With RPBE ΔSCF on r2SCAN+rVV10 geometries, we obtain for a surface Ta atom (bonded to 5 N, and to Cl of the adsorbate; 0.6 Å below the adsorbate-free surface's top heavy atom) beside reacted SiCl2 (split into ClSi (on N and Ta) and Cl (on Ta)) on TaN(100) (cubic, clean, distorted) (adsorbate coverage of 0.65 per nm²) (remark: its lab check passed, but had no case like this; the thin slab distorts; the surface is metastable, as it has a lower form; includes a rearrangement of the slab; the slab is probably too thin, so it may be 0.4 eV off; other products may be lower) a core-level Ta 4f7/2 binding-energy shift (relative to the substrate's own line) of 0.23 eV.